Simulation summary

compound & symmetry & case & functional & remark & result \\
\hline
TiO₂-II & Pbcn & +1.6% uniaxial deformation along [001], cell otherwise fixed & Buckingham (force field) & - & energy relative to the unstrained structure 2.991 meV/atom; σ_uniaxial (tensile > 0) 5.904 GPa \\
ordered Hf₀.₆Zr₀.₄N & C2/m & -2.4% uniaxial deformation along [001] & DFT (PBEsol) & doubtful: it includes the strain energy of another functional's geometry & energy relative to the unstrained structure 3.115 meV/atom \\
Fe₂TiO₅ & Cmc2₁ & -1.5% uniaxial deformation along [100] & rigid-ion Morse (force field) & - & energy relative to the unstrained structure 1.867 meV/atom; σ_uniaxial (tensile > 0) -3.630 GPa \\
CdMnTi2O6 & R3 & +1.5% biaxial strain in the (0001) plane, other dimensions held & MACE-MPA-0 (machine-learned potential) & - & energy relative to the unstrained structure 6.824 meV/atom; mean in-plane normal stress in the tension-positive convention 5.998 GPa \\
Ti₂NbWCo₈ & Pmm2 & (010) plane strained biaxially by -1% & DFT (PBEsol) & doubtful & energy relative to the unstrained structure 3.932 meV/atom \\
In4GaPSb4 & Cm & +2% biaxial strain in the (010) plane & DFT (PBE) & - & energy relative to the unstrained structure 6.312 meV/atom; mean in-plane normal stress in the tension-positive convention 1.664 GPa \\
CuZr & Pm3̄m & (111) plane strained biaxially by +1% & EAM (force field) & - & energy relative to the unstrained structure 2.494 meV/atom; mean in-plane normal stress in the tension-positive convention 2.335 GPa \\
trigonal Te & - & (0001) plane strained biaxially by +2% & PBE+D3+SOC & - & energy relative to the unstrained structure 3.633 meV/atom; mean in-plane normal stress in the tension-positive convention 0.712 GPa \\
Nb₂CN & P4/nmm & -2.4% uniaxial deformation along [001], cell otherwise fixed & PET-OMAD-S (machine-learned potential) & - & energy relative to the unstrained structure 10.97 meV/atom; σ_uniaxial (tensile > 0) -14.20 GPa \\
PbBi & P4/mmm & -3% biaxial strain in the (110) plane & DFT (PBE) & doubtful & energy relative to the unstrained structure 4.626 meV/atom \\
MgVPCl & P4/mmm & (001) plane strained biaxially by -1.5% & DFT (PBE) & - & energy relative to the unstrained structure 3.969 meV/atom; mean in-plane normal stress in the tension-positive convention -2.632 GPa \\
ordered W₀.₅Mo₀.₅Se₂ & - & atomically thin sheet, biaxial strain ε∥ = +2% & GFN1-xTB (tight binding) & - & energy relative to the unstrained structure 8.289 meV/atom; average in-plane stress σ2D (+ tensile, − compressive) 2.017 N/m \\
Hf₃Zr₃Al₆C₁₀ & P3̄m1 & -2% uniaxial deformation along [0001] & PET-OMAD-S (machine-learned potential) & - & energy relative to the unstrained structure 4.811 meV/atom; σ_uniaxial (tensile > 0) -6.587 GPa \\
Rb₂AgInCl₆ double perovskite & - & (001) plane strained biaxially by -1% & DFT (PBEsol) & - & energy relative to the unstrained structure 1.189 meV/atom; mean in-plane normal stress in the tension-positive convention -0.637 GPa \\
LiBGeO₄ & I4̄ & ε_biax = +2.4% in the (001) plane, all other strains zero & SevenNet-0 (machine-learned potential) & - & energy relative to the unstrained structure 6.504 meV/atom; mean in-plane normal stress in the tension-positive convention 3.983 GPa \\
B₃V₃N₈ & P6̄ & -4.5% uniaxial deformation along [11̄00], cell otherwise fixed & PET-MAD-S 1.6 (machine-learned potential) & - & energy relative to the unstrained structure 21.23 meV/atom; σ_uniaxial (tensile > 0) -15.36 GPa \\
ordered SnS₁.₅Se₀.₅ & P3m1 & (0001) plane strained biaxially by +1.5% & PBE+D3(BJ) & - & energy relative to the unstrained structure 4.334 meV/atom; mean in-plane normal stress in the tension-positive convention 1.939 GPa \\
ordered Sc₀.₆₂₅In₀.₃₇₅N & Pmm2 & +1.6% uniaxial deformation along [010] & PET-OMat-S (machine-learned potential) & - & energy relative to the unstrained structure 2.054 meV/atom; σ_uniaxial (tensile > 0) 3.338 GPa \\
Mg₂AsI & R3m & (0001) plane strained biaxially by -3% & PBE+D3(BJ) & - & energy relative to the unstrained structure 16.09 meV/atom; mean in-plane normal stress in the tension-positive convention -2.922 GPa \\
ordered Ga₀.₅Al₀.₅P & R3m & (0001) plane strained biaxially by +4.5% & DFT (PBEsol) & - & energy relative to the unstrained structure 44.49 meV/atom; mean in-plane normal stress in the tension-positive convention 7.359 GPa \\
W3MoS4Se4 & P3m1 & +2.4% uniaxial strain along [1-100] & PET-OMat-S+D3(BJ) (machine-learned potential) & - & energy relative to the unstrained structure 6.230 meV/atom; σ_uniaxial (tensile > 0) 4.400 GPa \\
Cs₂SnBr₃I₃ & R3m & (112̄0) plane strained biaxially by -2% & PET-MAD-S 1.6 (machine-learned potential) & - & energy relative to the unstrained structure 2.307 meV/atom; mean in-plane normal stress in the tension-positive convention -0.504 GPa \\
Hf2Si2PI & P4mm & -2% uniaxial strain along [001] & SevenNet-0 (machine-learned potential) & doubtful: it relaxed to a cell whose proportions differ from the given one's by over 8% & energy relative to the unstrained structure 0.713 meV/atom; σ_uniaxial (tensile > 0) -0.588 GPa \\
ordered Mg₀.₅Zn₀.₅O & P3m1 & ε_biax = +3% in the (0001) plane, all other strains zero & DFT (PBEsol) & - & energy relative to the unstrained structure 19.00 meV/atom; mean in-plane normal stress in the tension-positive convention 8.296 GPa \\